DFT results

## CuBe (Pm-3m)
DFT (PBE) results
G-modulus: 72 GPa
elastic modulus: 186 GPa

## MnIr (No. 62)
r2SCAN meta-GGA results
magnetic moment per atom: 0.0 μ_B/atom

## K2PtBr4 (potassium bromoplatinite) (No. 123)
HSE06 hybrid DFT results
calculated lowest direct bandgap: 2.79 eV

## vacancy-ordered double perovskite cesium titanium(IV) chloride
HSEsol results
ΔH_f: -2.0 eV atom⁻¹
experimental value: formation enthalpy = -1797 kJ/mol, or -2.069 eV/atom

## Hg2CdO2 (No. 12)
r2SCAN+rVV10 results
magnetic moment per atom: 0.0 μ_B/atom

## BaSrI3 (No. 36)
r2SCAN meta-GGA results
ΔH_f: -1.8 eV atom⁻¹

## Ta2Ni2Ir5Te (I4/mmm)
a learned potential, which relaxed it where DFT didn't results
MLFF-relaxed volume: 15.62 A^3/atom
formation energy after relaxation with a machine-learned potential only: -0.505 eV atom⁻¹
E_hull (ML potential only, no DFT relaxation): 67 meV atom⁻¹

## LiYbSn (No. 187), non-spin-polarized
r2SCAN meta-GGA results
bulk modulus B: 41 GPa